Relaxed structures from a DFT study of Ta on Si's site at the perfect 60° dislocation in Si (Fd-3m)

They can include metastable forms and reference structures, such as a clean host or a free molecule. Learned potentials proposed many of the starting structures, and made any amorphous part.

The defect in the dipole's cell (Si575Ta, charge +1), relaxed in r2SCAN:
576
Lattice="18.2425 -18.9558 -1.0481 21.6862 18.9558 0.6063 0 0 15.3992" pbc="T T T"
Si 23.864 -0.381 -0.177
Si 26.01 0.481 -0.183
Si 17.627 -2.764 -0.058
Si 19.821 -16.198 0.006
Si 22.107 -15.397 0.021
Si 15.477 -3.604 0.008
Si 22.121 -3.545 -0.031
Si 24.332 -2.716 -0.008
Si 15.468 -15.434 0.059
Si 15.631 -13.085 0.13
Si 22.274 -13.027 0.07
Si 24.548 -12.259 0.111
Si 17.839 -12.249 0.084
Si 17.89 -9.89 0.104
Si 24.599 -9.86 0.109
Si 20.103 -9.079 0.081
Si 13.495 -6.849 0.141
Si 20.056 -6.715 0.051
Si 26.855 -6.62 0.126
Si 15.638 -5.96 0.086
Si 22.269 -5.91 0.052
Si 11.301 -3.186 0.141
Si 13.529 -9.171 0.169
Si 26.853 -9.053 0.169
Si 29.105 -5.725 0.196
Si 29.116 -3.257 0.155
Si 11.327 -9.91 0.33
Si 10.895 -0.938 0.331
Si 31.563 -2.656 0.386
Si 9.129 -6.151 0.475
Si 32.296 -0.363 0.534
Si 38.805 -0.428 0.514
Si 34.549 0.37 0.55
Si 6.915 -6.792 0.594
Si 9.146 -3.864 0.584
Si 34.931 2.71 0.736
Si 4.995 -2.748 0.752
Si 30.783 3.789 0.862
Si 33.004 6.731 0.871
Si 5.44 -0.411 0.967
Si 7.714 0.31 1.038
Si 1.152 0.414 0.971
Si 30.779 6.089 0.969
Si 8.398 2.622 1.133
Si 28.594 9.856 1.126
Si 29.131 0.701 1.305
Si 28.596 3.062 1.27
Si 10.837 3.292 1.343
Si 10.837 5.748 1.298
Si 26.434 6.784 1.289
Si 13.083 9.067 1.319
Si 26.4 9.112 1.279
Si 24.302 13.069 1.341
Si 17.667 5.911 1.431
Si 24.275 5.949 1.385
Si 13.088 6.639 1.362
Si 19.877 6.711 1.426
Si 19.831 9.073 1.397
Si 15.341 9.861 1.377
Si 22.041 9.881 1.369
Si 22.096 12.239 1.391
Si 15.393 12.255 1.379
Si 17.667 13.017 1.415
Si 24.462 15.42 1.414
Si 15.614 2.724 1.496
Si 22.278 2.745 1.54
Si 17.82 3.546 1.513
Si 24.413 3.605 1.478
Si 17.841 15.384 1.469
Si 20.125 16.186 1.475
Si 13.975 -0.461 1.676
Si 20.544 -0.411 1.728
Si 16.112 0.387 1.665
Si 22.724 0.409 1.732
Si 27.147 -0.31 1.819
Si 18.751 -15.398 1.941
Si 18.761 -3.567 1.882
Si 14.377 -2.813 1.927
Si 20.946 -2.758 1.872
Si 16.512 -16.241 1.965
Si 18.925 -13.039 1.999
Si 21.165 -12.235 1.995
Si 21.219 -9.867 2.006
Si 16.794 -9.1 2.034
Si 23.457 -9.075 2.024
Si 16.74 -6.746 2.011
Si 23.421 -6.696 1.989
Si 18.925 -5.927 1.968
Si 25.656 -5.88 2.03
Si 12.366 -3.916 2.044
Si 25.543 -3.498 1.953
Si 27.786 -2.619 2.029
Si 14.572 -12.267 2.063
Si 14.61 -9.93 2.091
Si 27.972 -9.91 2.114
Si 30.231 -6.606 2.144
Si 12.435 -6.2 2.119
Si 10.234 -9.179 2.294
Si 32.527 -5.89 2.259
Si 32.662 -3.509 2.312
Si 10.23 -6.876 2.359
Si 35.006 -2.773 2.362
Si 31.236 0.664 2.379
Si 5.868 -5.969 2.542
Si 8.13 -2.956 2.544
Si 35.541 -0.449 2.469
Si 37.796 0.374 2.467
Si 5.943 -3.641 2.643
Si 33.936 3.609 2.668
Si 10.85 -0.906 2.776
Si 31.728 2.916 2.767
Si 34.051 5.936 2.771
Si 2.195 -0.394 2.897
Si 4.483 0.406 2.935
Si 8.572 -0.673 2.957
Si 4.951 2.745 2.994
Si 29.711 6.801 2.956
Si 29.696 9.11 3.017
Si 7.297 3.47 3.06
Si 7.417 5.863 3.093
Si 27.554 6 3.184
Si 9.705 6.607 3.199
Si 11.961 9.913 3.226
Si 25.309 9.923 3.197
Si 25.349 12.253 3.243
Si 12.143 2.623 3.323
Si 27.618 3.657 3.335
Si 14.277 5.878 3.307
Si 16.512 6.691 3.343
Si 23.176 6.737 3.31
Si 16.477 9.07 3.31
Si 23.13 9.088 3.286
Si 18.715 9.859 3.322
Si 18.774 12.226 3.336
Si 21.013 13.031 3.327
Si 25.518 2.765 3.396
Si 14.387 3.494 3.384
Si 21.154 3.559 3.443
Si 20.995 5.917 3.355
Si 21.196 15.39 3.389
Si 23.437 16.226 3.365
Si 12.689 0.303 3.504
Si 18.975 2.745 3.461
Si 17.222 -0.424 3.632
Si 19.385 0.401 3.624
Si 23.896 -0.402 3.7
Si 26.057 0.467 3.733
Si 22.106 -3.557 3.821
Si 17.638 -2.767 3.798
Si 24.321 -2.745 3.849
Si 19.816 -16.196 3.858
Si 15.459 -15.434 3.897
Si 22.1 -15.392 3.87
Si 22.268 -13.026 3.919
Si 17.838 -12.253 3.933
Si 20.1 -9.085 3.93
Si 20.049 -6.72 3.899
Si 15.643 -5.959 3.941
Si 22.262 -5.923 3.901
Si 15.491 -3.604 3.853
Si 11.225 -3.007 3.854
Si 15.627 -13.081 3.969
Si 24.542 -12.262 3.96
Si 17.887 -9.892 3.953
Si 24.591 -9.869 3.959
Si 13.544 -9.187 4.05
Si 26.847 -9.07 4.021
Si 13.515 -6.877 4.046
Si 26.839 -6.645 3.979
Si 29.093 -5.76 4.046
Si 29.084 -3.311 4.007
Si 11.338 -9.91 4.189
Si 31.521 -2.656 4.215
Si 9.14 -6.106 4.312
Si 32.128 -0.335 4.29
Si 6.926 -6.766 4.433
Si 9.139 -3.806 4.407
Si 38.824 -0.435 4.379
Si 34.447 0.393 4.357
Si 5.022 -2.751 4.617
Si 34.917 2.725 4.559
Si 33.013 6.737 4.731
Si 1.145 0.417 4.822
Si 30.793 3.781 4.77
Si 30.8 6.077 4.85
Si 5.541 -0.424 4.857
Si 7.884 0.288 4.974
Si 8.431 2.628 4.994
Si 28.601 9.879 4.966
Si 26.422 6.833 5.079
Si 26.397 9.151 5.091
Si 10.852 3.3 5.201
Si 10.842 5.753 5.152
Si 24.286 5.941 5.221
Si 13.092 6.641 5.213
Si 13.084 9.067 5.171
Si 19.83 9.073 5.246
Si 15.343 9.855 5.23
Si 22.04 9.884 5.217
Si 15.398 12.244 5.236
Si 22.098 12.243 5.241
Si 24.308 13.069 5.189
Si 15.598 2.724 5.343
Si 28.718 2.936 5.274
Si 24.432 3.587 5.316
Si 17.662 5.907 5.281
Si 19.874 6.709 5.275
Si 17.671 13.009 5.268
Si 17.849 15.372 5.324
Si 24.478 15.422 5.271
Si 20.128 16.182 5.328
Si 22.285 2.748 5.372
Si 17.81 3.54 5.362
Si 13.845 -0.504 5.5
Si 16.011 0.377 5.502
Si 20.538 -0.416 5.567
Si 22.697 0.408 5.564
Si 18.761 -3.572 5.738
Si 20.943 -2.761 5.726
Si 27.232 -0.331 5.716
Si 16.499 -16.236 5.811
Si 18.744 -15.402 5.794
Si 21.162 -12.239 5.848
Si 23.415 -6.703 5.842
Si 18.931 -5.93 5.821
Si 12.297 -3.743 5.809
Si 25.536 -3.508 5.811
Si 14.382 -2.813 5.766
Si 18.921 -13.042 5.851
Si 14.593 -12.278 5.919
Si 21.214 -9.871 5.858
Si 16.801 -9.097 5.886
Si 23.453 -9.082 5.877
Si 16.748 -6.742 5.863
Si 12.391 -6.068 5.936
Si 25.65 -5.889 5.885
Si 27.785 -2.645 5.883
Si 14.63 -9.953 5.952
Si 27.972 -9.911 5.967
Si 30.229 -6.61 5.999
Si 10.241 -9.149 6.137
Si 32.522 -5.881 6.102
Si 32.651 -3.494 6.143
Si 10.225 -6.846 6.2
Si 34.997 -2.766 6.199
Si 35.49 -0.433 6.275
Si 37.768 0.379 6.299
Si 31.38 0.644 6.264
Si 5.888 -5.966 6.397
Si 8.192 -2.955 6.417
Si 29.095 0.86 6.409
Si 5.989 -3.634 6.507
Si 33.999 3.619 6.531
Si 31.814 2.93 6.632
Si 34.073 5.944 6.625
Si 2.18 -0.396 6.731
Si 4.447 0.416 6.747
Si 4.949 2.75 6.835
Si 29.704 6.848 6.796
Si 8.774 -0.729 6.915
Si 7.297 3.483 6.901
Si 7.415 5.87 6.94
Si 29.701 9.147 6.863
Si 27.547 3.89 7.038
Si 27.498 6.174 7.01
Si 9.704 6.61 7.049
Si 25.315 9.927 7.037
Si 23.183 6.737 7.147
Si 23.136 9.09 7.129
Si 11.96 9.911 7.078
Si 25.362 12.259 7.089
Si 12.146 2.593 7.183
Si 25.54 2.789 7.24
Si 14.384 3.485 7.24
Si 14.274 5.872 7.161
Si 21 5.917 7.2
Si 16.51 6.685 7.195
Si 16.477 9.063 7.162
Si 18.715 9.854 7.173
Si 18.775 12.22 7.189
Si 21.012 13.026 7.178
Si 21.192 15.384 7.239
Si 23.428 16.222 7.21
Si 18.978 2.745 7.304
Si 21.156 3.558 7.281
Si 12.754 0.279 7.428
Si 17.22 -0.419 7.454
Si 23.813 -0.398 7.531
Si 19.396 0.401 7.465
Si 25.951 0.446 7.54
Si 17.631 -2.761 7.645
Si 19.82 -16.201 7.707
Si 22.106 -15.4 7.721
Si 15.481 -3.598 7.71
Si 22.107 -3.555 7.675
Si 24.315 -2.733 7.701
Si 15.474 -15.437 7.766
Si 15.634 -13.086 7.831
Si 22.271 -13.031 7.771
Si 17.84 -12.251 7.787
Si 24.545 -12.265 7.814
Si 17.889 -9.891 7.806
Si 24.592 -9.869 7.813
Si 20.1 -9.083 7.784
Si 13.504 -6.835 7.842
Si 20.05 -6.72 7.754
Si 26.843 -6.639 7.833
Si 15.645 -5.951 7.788
Si 22.262 -5.921 7.755
Si 11.303 -3.183 7.841
Si 13.543 -9.152 7.87
Si 26.848 -9.067 7.874
Si 29.096 -5.751 7.901
Si 29.094 -3.297 7.865
Si 11.344 -9.882 8.033
Si 10.896 -0.935 8.03
Si 31.541 -2.645 8.063
Si 9.132 -6.145 8.176
Si 38.81 -0.43 8.22
Si 32.233 -0.341 8.177
Si 34.507 0.387 8.23
Si 6.919 -6.789 8.297
Si 9.148 -3.859 8.284
Si 34.94 2.722 8.425
Si 4.998 -2.75 8.45
Si 30.8 3.847 8.586
Si 33.025 6.769 8.57
Si 5.442 -0.413 8.667
Si 7.715 0.309 8.737
Si 1.156 0.41 8.675
Si 30.81 6.13 8.682
Si 8.398 2.622 8.834
Si 28.598 9.859 8.829
Si 29.031 0.911 8.86
Si 28.634 3.168 8.917
Si 26.392 6.882 8.946
Si 10.837 3.292 9.044
Si 10.836 5.748 9
Si 13.082 9.067 9.024
Si 26.379 9.184 8.96
Si 24.306 13.063 9.036
Si 24.407 3.595 9.137
Si 17.669 5.911 9.131
Si 24.274 5.949 9.072
Si 13.088 6.64 9.064
Si 19.88 6.71 9.122
Si 19.834 9.072 9.096
Si 15.342 9.857 9.078
Si 22.044 9.88 9.064
Si 15.395 12.249 9.08
Si 22.099 12.238 9.089
Si 17.669 13.014 9.115
Si 24.466 15.415 9.113
Si 15.614 2.725 9.196
Si 22.271 2.749 9.22
Si 17.822 3.546 9.212
Si 17.844 15.38 9.168
Si 20.127 16.185 9.176
Si 13.975 -0.459 9.378
Si 20.55 -0.406 9.44
Si 16.113 0.388 9.369
Si 27.168 -0.268 9.504
Si 22.73 0.419 9.455
Si 18.756 -15.399 9.645
Si 18.763 -3.564 9.587
Si 14.379 -2.81 9.629
Si 20.949 -2.753 9.58
Si 16.52 -16.243 9.665
Si 18.928 -13.038 9.701
Si 21.167 -12.233 9.698
Si 21.221 -9.864 9.708
Si 16.795 -9.099 9.737
Si 23.459 -9.069 9.727
Si 16.741 -6.745 9.714
Si 23.426 -6.687 9.693
Si 18.927 -5.925 9.672
Si 25.66 -5.865 9.734
Si 12.368 -3.911 9.746
Si 25.553 -3.477 9.66
Si 27.793 -2.581 9.727
Si 14.571 -12.268 9.762
Si 14.609 -9.931 9.792
Si 27.972 -9.909 9.819
Si 12.439 -6.194 9.82
Si 30.227 -6.6 9.855
Si 10.24 -9.164 9.995
Si 32.524 -5.885 9.951
Si 32.654 -3.503 9.988
Si 31.149 0.688 9.984
Si 10.234 -6.864 10.063
Si 34.998 -2.77 10.051
Si 35.508 -0.441 10.146
Si 5.867 -5.967 10.243
Si 8.13 -2.954 10.245
Si 37.776 0.376 10.16
Si 5.943 -3.64 10.344
Si 33.937 3.603 10.364
Si 10.849 -0.903 10.476
Si 31.733 2.904 10.454
Si 34.05 5.931 10.464
Si 2.199 -0.4 10.599
Si 4.486 0.405 10.636
Si 8.572 -0.672 10.658
Si 4.952 2.745 10.694
Si 29.722 6.819 10.661
Si 29.706 9.125 10.73
Si 7.298 3.469 10.761
Si 27.472 3.92 10.771
Si 7.418 5.863 10.796
Si 27.503 6.203 10.857
Si 9.706 6.608 10.902
Si 11.959 9.917 10.931
Si 25.303 9.935 10.909
Si 12.144 2.624 11.024
Si 14.279 5.879 11.008
Si 16.515 6.69 11.044
Si 23.175 6.737 11.001
Si 16.48 9.07 11.011
Si 23.129 9.088 10.984
Si 18.719 9.857 11.022
Si 18.777 12.224 11.036
Si 25.346 12.261 10.951
Si 21.017 13.027 11.027
Si 25.496 2.8 11.07
Si 14.389 3.495 11.086
Si 21.159 3.561 11.137
Si 20.994 5.918 11.054
Si 21.198 15.387 11.089
Si 23.441 16.218 11.067
Si 12.689 0.305 11.205
Si 18.98 2.746 11.16
Si 17.222 -0.426 11.335
Si 19.386 0.401 11.331
Si 23.979 -0.341 11.409
Si 22.134 -3.527 11.526
Si 17.635 -2.77 11.5
Si 26.166 0.541 11.482
Si 19.821 -16.196 11.559
Si 15.467 -15.434 11.598
Si 22.104 -15.39 11.571
Si 22.273 -13.022 11.62
Si 17.84 -12.248 11.634
Si 20.106 -9.073 11.632
Si 20.062 -6.706 11.601
Si 15.637 -5.967 11.643
Si 22.278 -5.897 11.604
Si 15.488 -3.609 11.554
Si 11.225 -3.004 11.555
Si 24.352 -2.692 11.557
Si 15.628 -13.081 11.667
Si 24.545 -12.255 11.661
Si 17.892 -9.887 11.654
Si 24.597 -9.859 11.661
Si 13.53 -9.204 11.749
Si 26.85 -9.054 11.724
Si 13.508 -6.889 11.747
Si 26.848 -6.622 11.683
Si 29.086 -3.257 11.723
Si 29.091 -5.724 11.753
Si 11.319 -9.935 11.888
Si 31.519 -2.659 11.896
Si 32.065 -0.327 11.922
Si 9.139 -6.101 12.015
Si 34.405 0.388 12.037
Si 6.925 -6.758 12.137
Si 9.139 -3.802 12.11
Si 38.814 -0.434 12.069
Si 34.928 2.708 12.234
Si 5.021 -2.75 12.318
Si 32.986 6.701 12.421
Si 1.141 0.417 12.517
Si 30.702 3.689 12.455
Si 5.542 -0.424 12.558
Si 28.457 3.02 12.588
Si 30.77 6.011 12.556
Si 7.885 0.288 12.675
Si 8.432 2.627 12.694
Si 28.597 9.888 12.67
Si 26.401 6.866 12.809
Si 26.389 9.176 12.818
Si 10.853 3.301 12.902
Si 10.844 5.753 12.853
Si 24.273 5.954 12.924
Si 13.093 6.642 12.913
Si 13.085 9.068 12.872
Si 19.832 9.072 12.949
Si 15.343 9.86 12.928
Si 22.043 9.88 12.919
Si 22.099 12.24 12.943
Si 15.396 12.252 12.931
Si 24.31 13.063 12.902
Si 15.603 2.723 13.044
Si 24.422 3.604 13.004
Si 17.665 5.907 12.983
Si 19.877 6.707 12.977
Si 17.67 13.012 12.965
Si 17.844 15.376 13.017
Si 24.479 15.417 12.978
Si 20.125 16.182 13.024
Si 22.282 2.755 13.076
Si 17.816 3.54 13.064
Si 13.842 -0.506 13.199
Si 16.008 0.375 13.201
Si 20.559 -0.409 13.265
Si 22.725 0.419 13.262
Si 18.765 -3.57 13.437
Si 20.949 -2.755 13.425
Si 16.504 -16.235 13.51
Si 18.749 -15.397 13.493
Si 18.928 -13.034 13.549
Si 21.171 -12.225 13.547
Si 23.452 -6.653 13.541
Si 18.93 -5.93 13.52
Si 12.294 -3.747 13.508
Si 25.625 -3.381 13.509
Si 14.379 -2.816 13.465
Si 27.576 0.07 13.494
Si 14.578 -12.298 13.616
Si 21.231 -9.851 13.557
Si 16.794 -9.105 13.585
Si 23.473 -9.047 13.576
Si 16.745 -6.748 13.562
Si 12.387 -6.074 13.635
Si 25.694 -5.801 13.583
Si 27.879 -2.396 13.598
Si 14.618 -9.968 13.65
Si 27.974 -9.905 13.665
Si 30.229 -6.597 13.696
Si 10.235 -9.159 13.835
Si 32.522 -5.871 13.798
Si 32.651 -3.482 13.838
Si 10.221 -6.853 13.9
Si 34.996 -2.765 13.896
Si 35.473 -0.43 13.958
Si 31.322 0.439 14.003
Si 37.759 0.381 13.989
Si 5.884 -5.961 14.1
Si 8.19 -2.954 14.118
Si 5.987 -3.631 14.209
Si 34.009 3.58 14.211
Si 31.814 2.857 14.315
Si 34.046 5.917 14.318
Si 2.176 -0.394 14.427
Si 4.445 0.418 14.445
Ta 29.395 1.891 14.477
Si 4.952 2.751 14.535
Si 29.704 6.839 14.485
Si 8.773 -0.729 14.616
Si 7.298 3.484 14.601
Si 7.417 5.873 14.639
Si 29.695 9.142 14.561
Si 27.502 3.842 14.746
Si 27.516 6.135 14.706
Si 9.706 6.614 14.748
Si 23.134 9.09 14.837
Si 11.961 9.919 14.776
Si 25.319 9.914 14.774
Si 25.363 12.25 14.808
Si 12.146 2.592 14.882
Si 14.385 3.484 14.939
Si 14.275 5.871 14.86
Si 21 5.917 14.907
Si 16.51 6.687 14.895
Si 23.181 6.739 14.858
Si 16.476 9.066 14.861
Si 18.714 9.856 14.873
Si 18.772 12.223 14.887
Si 21.01 13.026 14.877
Si 21.189 15.385 14.937
Si 23.424 16.224 14.91
Si 18.984 2.745 15.009
Si 25.48 2.794 14.961
Si 21.165 3.558 14.992
Si 17.219 -0.422 15.149
Si 12.752 0.277 15.127
Si 19.396 0.399 15.157
